tetragonal ScTaAl2 (P4/mmm, tetragonal) by r2SCAN → V/N 17.7 A^3/atom
trigonal SnV2I6 (P-3m1, trigonal) by r²SCAN+rVV10 → density 5.23 g/cc, decomposition energy (negative if stable) 21 meV atom⁻¹, atomization energy per atom 3.17 eV atom⁻¹
trigonal Pb3CdI8 (P3m1, trigonal) by HSE06 → calculated band-gap energy 1.90 eV
PdAl (P213), (100) surface by r2SCAN → WF 4.38 eV
monoclinic Ca2DyTaO6 (Pc, monoclinic) by HSE06 (remark: 4f levels left out) → calculated minimum vertical gap between the valence and conduction bands 6.21 eV
SnB2O4 (Pbcn) by HSE06 → E_f -2.10 eV atom⁻¹
tetragonal Cu5Be2B5Te12 (I-4, tetragonal) by r²SCAN+rVV10 → magnetization M 0.00 Bohr magnetons per atom
InCrNbO7 (P-3) by r²SCAN+rVV10 → V/N 13.3 A^3/atom
orthorhombic CuAu3Al2 (Pmn2_1, orthorhombic) by r2SCAN → V/N 15.4 A^3/atom
tetragonal NiSnSi2As4 (I-42m, tetragonal) by HSE06+D3 → V/N 21.0 A^3/atom
monoclinic Cu2SiTeSe2 (Cc, monoclinic), ion: Cu, by: interstitial, directions: 1 by a search for hops corrected in HSE06 (with a learned potential, which alone relaxed some or all structures) → HSE06 diffusion barrier for interstitial copper along the most favourable path 0.25 eV
TiNbN2 (C2/m) by r2SCAN → V/N 10.1 A^3/atom